First-principles data

lanthanum fluoride (LaF3) (R-3c) / DFT-HSE06 / calculated band gap Eg 8.83 eV; vs lab value: LaF3 (P-3c1): band gap 9.7 eV
N1 O2 Ti2 (P-3m1) / r²SCAN+rVV10 / theoretical density 4.50 g/cm^3 / E_compound − E_competing phases 142 meV/atom / cohesive energy 6.76 eV atom⁻¹ / DOS at the Fermi level 0.45 per eV per atom
La1 Li1 O8 S2 (P-3m1) / DFT-HSE06 / calculated smallest direct band-gap energy Eg,dir 6.89 eV
Cl6 Cs2 Hg1 Pd1 (P4/mmm) / r²SCAN+rVV10 / formation enthalpy -1.46 eV atom⁻¹
NiMnN2 (R-3m) / DFT-r2SCAN / calculated band gap Eg 0.00 eV
Na2S3 (Cmc21) / r²SCAN+rVV10 / modulus of elasticity in shear 15 GPa / E 38 GPa
iodosyl trifluoride (IOF3) (P2_12_12_1) / HSE06+D3 / calculated band gap Eg 5.00 eV
Ca4 Mn1 S5 (R-3m) / r²SCAN+rVV10 / net magnetic moment μ 0.00 Bohr magnetons per atom